Simulation summary

At the revPBE level, B4AsN3 (#215) shows an energy of mixing from BN and BAs in the F-43m structure of 679.9 meV/atom.
According to GGA-PBE, B4As3N (#215) has an energy of mixing from BN and BAs in the F-43m structure of 446.9 meV/atom.